Computed values

| crystal | symmetry | case | method | isotope shift of the harmonic wavenumber (¹⁸O in place of ¹⁶O at the defect's O) [cm-1] |
|---|---|---|---|---|
| diamond cubic Si | Fd-3m | Te on Si's site next to interstitial O, charge +1, Cs symmetry, local vibrational mode: the 2nd highest of 2, mostly of atoms other than the defect's O | r²SCAN | -1.9 |